Simulation summary

At the hybrid DFT (HSE06) level, CsTl2AgCl4 (Cmcm, no. 63) shows a computed band gap of 3.69 eV.
According to hybrid DFT (HSE06), C16H17ClN4OS (P-1) has a computed band gap of 3.93 eV.
At the DFT (r2SCAN) level, Mg2AgAu4Zn (P4/mmm, no. 123) shows a computed band gap of 0.00 eV.
According to hybrid DFT (HSE06), Tl3Ce2USe6 (C2/m, no. 12) has a computed band gap of 1.54 eV.
According to GW (G₀W₀@r2SCAN), TiVO3 (R-3, no. 148) has a computed band gap of 0.90 eV.
At the r2SCAN+U level, K2CuCoCl6 (P-1, no. 2) shows a computed band gap of 1.12 eV.
According to DFT (r2SCAN), TiNi10B3 (Fm-3m) has a computed band gap of 0.00 eV.
According to hybrid DFT (HSE06), CICl2F3 (Cmce) has a computed band gap of 3.31 eV.
According to r2SCAN+rVV10, Rb3Sn4Br12 (Im-3, no. 204) has a computed band gap of 0.00 eV.
According to hybrid DFT (HSE06), BaCuPuO5 (C2/c, no. 15) has a computed band gap of 1.66 eV.
According to hybrid DFT (HSE06), Na3MgIn3Cl8 (R-3m) has a computed band gap of 3.07 eV.
At the r2SCAN+U level, NiSbO(PO4)2 (Pnma, no. 62) shows a computed band gap of 0.81 eV.
According to hybrid DFT (HSE06), C17H19NO3 (P21, no. 4) has a computed band gap of 3.11 eV.
At the DFT (r2SCAN) level, MnFe2Sn3 (Cmmm, no. 65) shows a computed band gap of 0.00 eV.
At the hybrid DFT (HSE06) level, Lu3TaO7 (P-1) shows a computed band gap of 5.09 eV.
At the hybrid DFT (HSE06) level, Rb2CeCl4F2 (C2/m) shows a computed band gap of 3.26 eV.